DFT results

r²SCAN predicts that intermetallic GdV (P4/nmm, #129) has a volume of 24 Å³/atom.

r²SCAN gives InRhTiO5 (P-1) a density of 6.31 g/cm³, an energy above competing phases of 25 meV/atom and a cohesive energy of 5.42 eV/atom.

r2SCAN+rVV10 gives SnNb2O5 (P21/c) a volume of 14 Å³/atom.

r²SCAN gives the (211) surface of CaNi4P2 (P42/mnm) (no spin) a surface energy of 1.4 J/m2.

r2SCAN+D4 predicts that S₆O₁₈ (P-1, #2) has a density of 2.44 g/cm³ and an energy above competing phases of 19 meV/atom. When S6O18 (phase not stated) is measured, the density is 2.285 g/cm³ (195 K).

r²SCAN predicts that Co6B (Cmcm) has a volume of 10 Å³/atom.

r²SCAN gives BaZrNbSe5 (P-1) a formation energy of -1.5 eV/atom.

r2SCAN+rVV10 predicts that Si2Se3 (P-1) has a calculated least direct gap of 2.78 eV.

r²SCAN predicts that YRhH₆ (yttrium rhodium hydride) (R-3m, #166) has a volume of 8 Å³/atom.

r2SCAN+U predicts that RuV2O6 (P21/c) has a formation energy of -2.1 eV/atom.

PBEsol+DMFT at 600 K with a fixed double counting, paramagnetic gives CoNb₂N₃ (cobalt niobium nitride) (P-62m, #189) (double counting: fixed, bands: pbesol, kelvin: 600) a paramagnet's gap by DMFT of 0.0 eV, a mass enhancement by DMFT of 2.20, an electronic heat capacity coefficient γ by DMFT, per formula unit of 16.9 mJ/(mol K²), a paramagnet's largest lasting local moment along one axis by DMFT of 0.90 μB and a largest instantaneous local moment along one axis by DMFT of 1.74 μB.

r²SCAN predicts that K₂Ba₂GaGe₂ (potassium barium gallium germanide) (Cmcm, #63) has a density of 3.50 g/cm³, an energy above competing phases of 95 meV/atom, a cohesive energy of 2.73 eV/atom and a states at Fermi level of 0.49 per eV per atom.

r2SCAN+rVV10 predicts that PtSnF₇ (platinum tin fluoride) (C2, #5) has a formation energy of -2.0 eV/atom.

r²SCAN gives the (110) surface plane of L12 Ni₃Ge a work function of 4.7 eV.

r²SCAN gives Nb4Mn6AuGa (P-3m1) a density of 8.73 g/cm³, an energy above competing phases of 85 meV/atom, a cohesive energy of 4.40 eV/atom and a states at Fermi level of 0.86 per eV per atom.

r2SCAN+rVV10 gives Cu₂HfRuS₅ (copper hafnium ruthenium sulfide) (Pnma, #62) a density of 5.95 g/cm³, an energy above competing phases of 127 meV/atom and a cohesive energy of 4.92 eV/atom.